Simulation summary

compound	symmetry	method	formation enthalpy [eV atom⁻¹]
C14H4Se12	P-1	rVV10	0.46
TiZrSe2Te2	P3m1, #156	r2SCAN+D3(BJ)	-1.18
Al3B3N4As2	P3m1, #156	PBEsol	-0.52
Ga2Ir2Mg	P4/mbm, #127	r2SCAN	-0.54